- monoclinic Ni$_8$Co$_3$ in C2/m: r2SCAN meta-GGA density 9.23 g/cm³, energy above competing phases 10 meV/atom, cohesive energy 4.68 eV/atom, states at Fermi level 0.84 per eV per atom